Calculated properties

Crystal	Space group	System	Theory	Result
NiAl3	P21/m	(010) surface, 7.2 Å film	PBE	work function Φ 3.99 eV
Sc₅AlN₆ (scandium aluminum nitride)	P31m	(101̄0)-oriented surface, 5.4 Å thick	PET-OMat-S (machine-learned potential)	surface formation energy 1.39 J m⁻²